Computed values

PBEsol gives Hg4SSeTe2 (space group No. 111) a formation enthalpy of -0.1 eV per atom.
r2SCAN predicts that LiZn2O3 (space group No. 15) (-2.4% uniaxial strain along [010]) has a maximum first-shell bond length around lithium of 2.200 angstrom.
PBE predicts that ferroelectric LiNbO3 (space group R3c) (-1% uniaxial strain along [11-20]) has a lowest q = 0 optical phonon frequency ν_opt (minus sign if imaginary) of 143.5 cm-1.
r2SCAN predicts that NiAs-type MnSe has a lowest q = 0 optical phonon frequency ν_opt (minus sign if imaginary) of 93.14 cm-1.